formula	symmetry	system	functional	remark	result
La2GaSi2	Immm	-	hybrid DFT (HSE06)	doubtful: it includes the strain energy of another functional's geometry	formation energy from the elements -0.71 eV/atom
orthorhombic TiPSe	Immm, no. 71	-	DFT (r2SCAN)	-	density of states N(E) averaged over approximately EF ± 0.2 eV 0.172 states/eV per atom
orthorhombic InAgSn8	C222, no. 21	on the lattice of AgAuSn8	MACE-MPA-0 (machine-learned potential)	without LO-TO splitting	maximum zone-center phonon frequency (no LO-TO splitting) 145 cm^-1
HfCo3Zn2	P4/mmm	-	DFT-PBEsol	without LO-TO splitting	maximum zone-center phonon frequency (no LO-TO splitting) 248 cm^-1